RPBE//rev-vdW-DF2 predicts that the reaction Ru(C6H6)(chd)* → Ru(cyclo[CCHCHCHCHCH])(chd)* + H* on Ru(0001) precovered with 5.0 O per nm² (1.59 nm² cell, chd: 1,3-cyclohexadiene) (remark: any barrier to entering the layer is left out) has a transition-state energy referenced to the vapour-phase reactant of 0.90 eV.
RPBE//rev-vdW-DF2 predicts that the reaction HF* → F* + H* on Al-terminated θ-CuAl2(001) precovered with 10.9 F per nm² (1.46 nm² surface supercell) (remark: the layer has a lower arrangement that the search missed; the barrier may be too high, as the path starts above the reactants' lowest state; the surface itself rearranges; counts from the reactant's rearranged layer; the top may be too high, as its layer is in a higher form than the reactant's; the search may have missed a lower arrangement of the layer; may include a further rebuilding of the surface; any barrier to entering the layer is left out; the saddle is mainly another motion than the bond's breaking) has a transition-state energy referenced to the vapour-phase reactant of 0.34 eV.
r2SCAN+rVV10//rev-vdW-DF2 predicts that the reaction Rh(C2H4)2(Cp)* → Rh(cyclo[CCHCHCHCH])(C2H4)2* + H* on Rh(111) precovered with 5.1 O per nm² (1.57 nm² cell) (remark: the same calculation in rev-vdW-DF2 missed its lab check on clean surfaces' barriers; any barrier to entering the layer is left out; the slab's lower magnetic state isn't used) has a transition-state energy referenced to the vapour-phase reactant of -1.14 eV.
optB88-vdW//rev-vdW-DF2 predicts that MoO₂Cl₂* → MoO₂Cl* + Cl* on Mo(110) already carrying 10.7 × 10¹⁴ Si adatoms/cm² (1.12 nm² surface supercell) (remark: the same calculation in rev-vdW-DF2 missed its lab check on clean surfaces' barriers) has a transition-state energy referenced to the vapour-phase reactant of -1.86 eV and a transition-state energy relative to that on the clean surface, both referenced to the gas phase of 2.61 eV.